DFT results

Calculations on a nanosheet of WMo$_{2}$S$_{6}$ (+4.5% biaxial strain in its plane) with evGW0@PBEsol yield a calculated E$_{g}$ of 1.78 eV.
Calculations on CsHN$_{2}$MoO$_{9}$ in P2$_{1}$/c, no. 14 with r²SCAN yield a calculated E$_{g}$ of 3.94 eV.
Calculations on Ta3Ru4Cu in Pmmm (+1% uniaxial strain along [001]) with r²SCAN yield an a of 3.216 angstrom, a unit cell dimension b of 4.311 angstrom, a c-axis length of 8.733 angstrom, a calculated density of 13.86 g/cm3, a ⟨d$_{NN}$⟩ of 2.632 angstrom and a minimum first-shell distance around Ta of 2.563 angstrom.
Calculations on AuGaSe$_{2}$ in R$\bar{3}$m, no. 166 with WC yield a calculated E$_{g}$ of 0.00 eV.
With r²SCAN, we obtain for Hf$_{2}$TaCo$_{9}$ in R$\bar{3}$m, no. 166 (+2.25% biaxial strain in the (0001) plane, other dimensions held) a mean density of states in a window of roughly ±0.4 eV centred on E$_{F}$ of 1.423 states/eV per atom, an energy relative to the unstrained structure of 20.75 meV per atom and a direction-averaged in-plane stress σ$_{ip}$ (positive for tension) of 11.56 GPa.
With LDA, we obtain for InGa$_{3}$SbAs$_{3}$ in P1, no. 1 a calculated E$_{g}$ of 0.00 eV.
Calculations on CuZnInO3 in P3m1 with r2SCAN+D3(BJ) yield an average volume per atom of 11.1 Å³ per atom.
Calculations on Zr$_{3}$VSe$_{8}$ in R$\bar{3}$m, no. 166 with rVV10 yield an a of 7.466 angstrom, a c-axis length of 18.99 angstrom, a calculated density of 5.199 g/cm3 and a ⟨d$_{NN}$⟩ of 2.643 angstrom.
With OFR2, we obtain for NpBr$_{4}$ in I4$_{1}$/amd, no. 141 (+2.25% biaxial strain in the (100) plane) a net spin moment of 0.60 Bohr magnetons per atom.
With r2SCAN+rVV10, we obtain for Pd3PtNi6 in Cm (Cm order with 36% unlike pairs) (remark: doubtful: it includes the strain energy of another functional's geometry) a configurational energy relative to the ordered Pm structure containing 54% unlike pairs of -14.05 meV per atom.
With PBEsol+SOC, we obtain for YbMn2Ga2 in I4/mmm (remark: not the ground state; 4f moments left out) a net spin moment of 0.98 Bohr magnetons per atom.
With PBEsol, we obtain for Co2PdSi2 in P3m1 (on the lattice of Co2NiSi2) a net spin moment of 0.24 Bohr magnetons per atom.
With optB88-vdW, we obtain for Mo4Ir2PtAg in Pmm2 a calculated E$_{g}$ of 0.00 eV.
Calculations on BaIrPtO$_{6}$ in P312, no. 149 with r2SCAN+SOC yield a max. atomic spin moment m$_{s}$ of 1.174 μB and a maximum absolute local orbital moment of 0.034 μB.
With GW (G0W0 from HSE06), we obtain for AgCdAlTe3 in Cm (+1.6% biaxial strain in the (001) plane, other dimensions held) a calculated E$_{g}$ of 1.53 eV.
Calculations on V7Ag in Im-3m with r²SCAN yield a Poisson's ratio (Hill) of 0.380, a longitudinal acoustic velocity (polycrystalline average) of 5.998 km/s, a polycrystalline transverse sound velocity of 2.641 km/s and a Θ$_{D}$ (elastic) of 371.3 K.
Calculations on orthorhombic SiSe$_{2}$ (+1.5% biaxial strain in the (001) plane) with r2SCAN+D3(BJ) yield an energy relative to the unstrained structure of 0.762 meV per atom and a direction-averaged in-plane stress σ$_{ip}$ (positive for tension) of 0.336 GPa.
With PBEsol, we obtain for NiAg$_{3}$Al$_{3}$ in R3m, no. 160 a mean density of states in a window of roughly ±0.2 eV centred on E$_{F}$ of 0.360 states/eV per atom.
Calculations on Mn$_{3}$AlB$_{4}$ in Pmmm, no. 47 (+1% biaxial strain in the (001) plane) with SevenNet-l3i5 (machine-learned potential) (remark: doubtful: it relaxed to a cell whose proportions differ from the given one's by over 8%) yield an average volume per atom of 8.7 Å³ per atom.
Calculations on Li$_{2}$PbGeS$_{3}$Se in Cmm2, no. 35 (Cm order with 44% unlike pairs) with PBEsol (remark: doubtful: it relaxed to a cell whose proportions differ from the given one's by over 8%) yield an E$_{f}$ of -0.81 eV per atom.
Calculations on Ag$_{7}$Bi$_{3}$ in C2/m, no. 12 with SevenNet-0 (machine-learned potential) yield an average volume per atom of 22.4 Å³ per atom.
Calculations on Ir$_{4}$Ru$_{5}$Ni in P4/mmm, no. 123 with r²SCAN yield a calculated density of 16.31 g/cm3, a ⟨d$_{NN}$⟩ of 2.651 angstrom, an a of 2.690 angstrom, a c-axis length of 18.76 angstrom and an average distance from the Ru site to its 12 nearest neighbors of 2.678 angstrom.
With PBEsol, we obtain for Co$_{3}$Si$_{2}$ in P4/mmm, no. 123 (on the lattice of Co3Al2) a calculated E$_{g}$ of 0.00 eV.
With PBEsol, we obtain for CsGeBiCl6 in P312 a modulus of rigidity (Hill average) of 3.76 GPa, a modulus of elasticity (Hill average) of 10.29 GPa, a second-order elastic constant C$_{11}$ of 22.54 GPa, a second-order elastic constant C$_{12}$ of 15.74 GPa and a second-order elastic constant C$_{13}$ of 9.69 GPa.